First-principles data

ordered Ta0.25Nb0.75N (Cm, no. 8), point defect O(N) (next to 6 Nb), 1 of 12 replaced by r2SCAN -> density of states within about 0.4 eV of the Fermi level 0.121 states/eV per atom
TiTaN2 (P-6, no. 174), point defect Bi(Ta) (3-fold site), 11.1% Bi-doped by PBEsol -> density of states within about 0.4 eV of the Fermi level 0.347 states/eV per atom
NaCl-type thorium mononitride by LDA -> density of states within about 0.4 eV of the Fermi level 0.441 states/eV per atom
WTaO4 (Cmmm, no. 65) by PBEsol -> density of states within about 0.4 eV of the Fermi level 0.417 states/eV per atom